First-principles data

According to r2SCAN, TbFe₂B₂ (I4/mmm, tetragonal) has a mean onsite force constant of the terbium atoms of 136 N/m, a mean onsite force constant of the iron atoms of 250 N/m and a mean onsite force constant of the boron atoms of 144 N/m.

At the r2SCAN level, Ta₂O₅ (C2/m, monoclinic) shows a mean onsite force constant of the tantalum atoms of 528 N/m and a mean onsite force constant of the oxygen atoms of 243 N/m.

At the r2SCAN level, Zn3As2O6 (Pbam) shows a mean onsite force constant of the zinc atoms of 180 N/m, a mean onsite force constant of the arsenic atoms of 418 N/m and a mean onsite force constant of the oxygen atoms of 236 N/m.

According to r2SCAN+rVV10, BaAgAs (P63/mmc) has a mean onsite force constant of the barium atoms of 63 N/m, a mean onsite force constant of the silver atoms of 64 N/m and a mean onsite force constant of the arsenic atoms of 89 N/m.

At the r2SCAN level, Pb₂OClF (Cmme, orthorhombic) shows a mean onsite force constant of the lead atoms of 114 N/m, a mean onsite force constant of the oxygen atoms of 128 N/m, a mean onsite force constant of the chlorine atoms of 27 N/m and a mean onsite force constant of the fluorine atoms of 50 N/m.

At the r2SCAN+U level, FeVMoO₇ (P-1, triclinic) shows a mean onsite force constant of the iron atoms of 223 N/m, a mean onsite force constant of the vanadium atoms of 760 N/m, a mean onsite force constant of the molybdenum atoms of 946 N/m and a mean onsite force constant of the oxygen atoms of 260 N/m.

According to r2SCAN+rVV10, Cs₄SiTe₄ (P-43n, cubic) has a mean onsite force constant of the cesium atoms of 23 N/m, a mean onsite force constant of the silicon atoms of 175 N/m and a mean onsite force constant of the tellurium atoms of 70 N/m.

According to r2SCAN, FrSbBrF₃ (P-1, triclinic) has a mean onsite force constant of the francium atoms of 28 N/m, a mean onsite force constant of the antimony atoms of 314 N/m, a mean onsite force constant of the bromine atoms of 31 N/m and a mean onsite force constant of the fluorine atoms of 110 N/m.

At the r2SCAN level, LaMgSi₂ (I4₁/amd, tetragonal) shows a mean onsite force constant of the lanthanum atoms of 106 N/m, a mean onsite force constant of the magnesium atoms of 74 N/m and a mean onsite force constant of the silicon atoms of 128 N/m.

According to r2SCAN, MnThSe₃ (Cmcm, orthorhombic) has a mean onsite force constant of the manganese atoms of 60 N/m, a mean onsite force constant of the thorium atoms of 143 N/m and a mean onsite force constant of the selenium atoms of 96 N/m.

According to r2SCAN, YCo₂Si₂ (I4/mmm, tetragonal) has a mean onsite force constant of the yttrium atoms of 135 N/m, a mean onsite force constant of the cobalt atoms of 222 N/m and a mean onsite force constant of the silicon atoms of 211 N/m.

According to r2SCAN, Sc₂Hf₃N₄ (P-3m1, trigonal) has a mean onsite force constant of the scandium atoms of 222 N/m, a mean onsite force constant of the hafnium atoms of 239 N/m and a mean onsite force constant of the nitrogen atoms of 201 N/m.

According to r2SCAN, Cu₂FeGeS₄ (I-42m, tetragonal) has a mean onsite force constant of the copper atoms of 71 N/m, a mean onsite force constant of the iron atoms of 126 N/m, a mean onsite force constant of the germanium atoms of 221 N/m and a mean onsite force constant of the sulfur atoms of 156 N/m.

According to r2SCAN, BiTiSbO₆ (P-31c, trigonal) has a mean onsite force constant of the bismuth atoms of 129 N/m, a mean onsite force constant of the titanium atoms of 321 N/m, a mean onsite force constant of the antimony atoms of 576 N/m and a mean onsite force constant of the oxygen atoms of 200 N/m.

According to r2SCAN, Cu₂ZnIn₂S₅ (Cm, monoclinic) has a mean onsite force constant of the copper atoms of 57 N/m, a mean onsite force constant of the zinc atoms of 102 N/m, a mean onsite force constant of the indium atoms of 157 N/m and a mean onsite force constant of the sulfur atoms of 144 N/m.

According to r2SCAN, ScWN₃ (R3c, rhombohedral) has a mean onsite force constant of the scandium atoms of 173 N/m, a mean onsite force constant of the tungsten atoms of 509 N/m and a mean onsite force constant of the nitrogen atoms of 257 N/m.